First-principles data

According to PET-OMat-S (machine-learned potential), MnFe$_2$Pt$_2$Ni$_7$ (Pmmm) (uniaxial strain ε = -1% along [001]) has an E$_{strain}$ of 0.571 meV per atom and a uniaxial stress (+ tensile, − compressive) of -1.497 GPa. According to r2SCAN meta-GGA, a freestanding sheet of InGaSSe (both in-plane lattice constants changed by +1%) has an E$_{strain}$ of 1.565 meV per atom and an average in-plane stress (tensile positive) of 0.865 N/m.